Calculated properties

Crystal & Space group & Method & Mean electron mass [electron masses] \\
\hline
Hg$_2$Zn$_3$S$_4$Se & #44 & DFT-PBEsol & 0.07 \\